* SrTa3Se6 (P63/mcm): r²SCAN+rVV10 imaginary part of the dielectric constant due to interband transitions at 3 eV 7.1, imaginary part of the dielectric constant due to interband transitions at 5 eV 11
* PdAu₂In₂ (#166): r²SCAN imaginary part of the dielectric constant due to interband transitions at 3 eV 11, imaginary part of the dielectric constant due to interband transitions at 5 eV 5.5
* Sc₄PdAl₃ (#123): r²SCAN imaginary part of the dielectric constant due to interband transitions at 0.5 eV 21, imaginary part of the dielectric constant due to interband transitions at 0.75 eV 35, imaginary part of the dielectric constant due to interband transitions at 1 eV 30, imaginary part of the dielectric constant due to interband transitions at 1.25 eV 30, imaginary part of the dielectric constant due to interband transitions at 1.5 eV 28, imaginary part of the dielectric constant due to interband transitions at 2 eV 23
* ZrV₆P₄ (#187): r²SCAN imaginary part of the dielectric constant due to interband transitions at 0.5 eV 52, imaginary part of the dielectric constant due to interband transitions at 0.75 eV 51, imaginary part of the dielectric constant due to interband transitions at 1 eV 55, imaginary part of the dielectric constant due to interband transitions at 1.25 eV 37, imaginary part of the dielectric constant due to interband transitions at 1.5 eV 28, imaginary part of the dielectric constant due to interband transitions at 2 eV 26
* ScAuGe (#186): r²SCAN imaginary part of the dielectric constant due to interband transitions at 0.5 eV 13, imaginary part of the dielectric constant due to interband transitions at 0.75 eV 19, imaginary part of the dielectric constant due to interband transitions at 1 eV 17, imaginary part of the dielectric constant due to interband transitions at 1.25 eV 18, imaginary part of the dielectric constant due to interband transitions at 1.5 eV 21, imaginary part of the dielectric constant due to interband transitions at 2 eV 24
* La₂Ni₄GaSb₃ (#115): r²SCAN imaginary part of the dielectric constant due to interband transitions at 3 eV 10, imaginary part of the dielectric constant due to interband transitions at 5 eV 8.3
* HfZrPt (#62): r²SCAN imaginary part of the dielectric constant due to interband transitions at 3 eV 13, imaginary part of the dielectric constant due to interband transitions at 5 eV 13
* BaCa2YPt (P4/mmm): r²SCAN imaginary part of the dielectric constant due to interband transitions at 0.5 eV 42, imaginary part of the dielectric constant due to interband transitions at 0.75 eV 35, imaginary part of the dielectric constant due to interband transitions at 1 eV 26, imaginary part of the dielectric constant due to interband transitions at 1.25 eV 22, imaginary part of the dielectric constant due to interband transitions at 1.5 eV 15, imaginary part of the dielectric constant due to interband transitions at 2 eV 12
* Ca2MgPd2Ga5 (P4/mbm): r²SCAN imaginary part of the dielectric constant due to interband transitions at 0.5 eV 81, imaginary part of the dielectric constant due to interband transitions at 0.75 eV 64, imaginary part of the dielectric constant due to interband transitions at 1 eV 45, imaginary part of the dielectric constant due to interband transitions at 1.25 eV 35, imaginary part of the dielectric constant due to interband transitions at 1.5 eV 29, imaginary part of the dielectric constant due to interband transitions at 2 eV 20
* MgAuZn11 (C2/m): r²SCAN imaginary part of the dielectric constant due to interband transitions at 3 eV 10, imaginary part of the dielectric constant due to interband transitions at 5 eV 2.3
* Mg₂RhGa₃ (#15): r²SCAN imaginary part of the dielectric constant due to interband transitions at 0.5 eV 53, imaginary part of the dielectric constant due to interband transitions at 0.75 eV 31, imaginary part of the dielectric constant due to interband transitions at 1 eV 28, imaginary part of the dielectric constant due to interband transitions at 1.25 eV 34, imaginary part of the dielectric constant due to interband transitions at 1.5 eV 32, imaginary part of the dielectric constant due to interband transitions at 2 eV 29
* SrCuAgSb₂ (#119): r²SCAN+rVV10 imaginary part of the dielectric constant due to interband transitions at 0.5 eV 10, imaginary part of the dielectric constant due to interband transitions at 0.75 eV 14, imaginary part of the dielectric constant due to interband transitions at 1 eV 17, imaginary part of the dielectric constant due to interband transitions at 1.25 eV 24, imaginary part of the dielectric constant due to interband transitions at 1.5 eV 20, imaginary part of the dielectric constant due to interband transitions at 2 eV 11
* Ba₂Ag₃AuBi₄ (#115): r²SCAN+rVV10 imaginary part of the dielectric constant due to interband transitions at 3 eV 13, imaginary part of the dielectric constant due to interband transitions at 5 eV 6.4
* Ag₂SbAsSe₄ (#74): r²SCAN imaginary part of the dielectric constant due to interband transitions at 0.5 eV 0.61, imaginary part of the dielectric constant due to interband transitions at 0.75 eV 0.61, imaginary part of the dielectric constant due to interband transitions at 1 eV 14, imaginary part of the dielectric constant due to interband transitions at 1.25 eV 19, imaginary part of the dielectric constant due to interband transitions at 1.5 eV 17, imaginary part of the dielectric constant due to interband transitions at 2 eV 46
* Ca2Pt4Ga3As (P-4m2): r²SCAN imaginary part of the dielectric constant due to interband transitions at 0.5 eV 55, imaginary part of the dielectric constant due to interband transitions at 0.75 eV 63, imaginary part of the dielectric constant due to interband transitions at 1 eV 53, imaginary part of the dielectric constant due to interband transitions at 1.25 eV 46, imaginary part of the dielectric constant due to interband transitions at 1.5 eV 36, imaginary part of the dielectric constant due to interband transitions at 2 eV 17
* La₃Al (#59): r²SCAN imaginary part of the dielectric constant due to interband transitions at 0.5 eV 73, imaginary part of the dielectric constant due to interband transitions at 0.75 eV 55, imaginary part of the dielectric constant due to interband transitions at 1 eV 43, imaginary part of the dielectric constant due to interband transitions at 1.25 eV 43, imaginary part of the dielectric constant due to interband transitions at 1.5 eV 39, imaginary part of the dielectric constant due to interband transitions at 2 eV 29
* Ba₂SrCaCu (#123): r²SCAN imaginary part of the dielectric constant due to interband transitions at 0.5 eV 50, imaginary part of the dielectric constant due to interband transitions at 0.75 eV 31, imaginary part of the dielectric constant due to interband transitions at 1 eV 30, imaginary part of the dielectric constant due to interband transitions at 1.25 eV 22, imaginary part of the dielectric constant due to interband transitions at 1.5 eV 15, imaginary part of the dielectric constant due to interband transitions at 2 eV 5.6
* Ti₆Pb₂O (#164): r²SCAN imaginary part of the dielectric constant due to interband transitions at 0.5 eV 72, imaginary part of the dielectric constant due to interband transitions at 0.75 eV 50, imaginary part of the dielectric constant due to interband transitions at 1 eV 35, imaginary part of the dielectric constant due to interband transitions at 1.25 eV 30, imaginary part of the dielectric constant due to interband transitions at 1.5 eV 22, imaginary part of the dielectric constant due to interband transitions at 2 eV 17
* Sc₃NiPd₂Sn₃ (#189): r²SCAN imaginary part of the dielectric constant due to interband transitions at 0.5 eV 5.3, imaginary part of the dielectric constant due to interband transitions at 0.75 eV 13, imaginary part of the dielectric constant due to interband transitions at 1 eV 33, imaginary part of the dielectric constant due to interband transitions at 1.25 eV 32, imaginary part of the dielectric constant due to interband transitions at 1.5 eV 28, imaginary part of the dielectric constant due to interband transitions at 2 eV 21
* Pt₁₂Ga₃Sn (#123): r²SCAN imaginary part of the dielectric constant due to interband transitions at 0.5 eV 17, imaginary part of the dielectric constant due to interband transitions at 0.75 eV 18, imaginary part of the dielectric constant due to interband transitions at 1 eV 27, imaginary part of the dielectric constant due to interband transitions at 1.25 eV 30, imaginary part of the dielectric constant due to interband transitions at 1.5 eV 32, imaginary part of the dielectric constant due to interband transitions at 2 eV 47
* HfTe (Pnma): r²SCAN imaginary part of the dielectric constant due to interband transitions at 3 eV 12, imaginary part of the dielectric constant due to interband transitions at 5 eV 12
* CaYCuZn (#216): r²SCAN imaginary part of the dielectric constant due to interband transitions at 0.5 eV 85, imaginary part of the dielectric constant due to interband transitions at 0.75 eV 36, imaginary part of the dielectric constant due to interband transitions at 1 eV 13, imaginary part of the dielectric constant due to interband transitions at 1.25 eV 7.7, imaginary part of the dielectric constant due to interband transitions at 1.5 eV 6.4, imaginary part of the dielectric constant due to interband transitions at 2 eV 5.0
* SrPd₇Sb₂P₂ (#12): r²SCAN imaginary part of the dielectric constant due to interband transitions at 3 eV 8.9, imaginary part of the dielectric constant due to interband transitions at 5 eV 6.2
* Cs₄Hg₃Br₁₀ (#139): r²SCAN+rVV10 imaginary part of the dielectric constant due to interband transitions at 3 eV 1.8, imaginary part of the dielectric constant due to interband transitions at 5 eV 1.4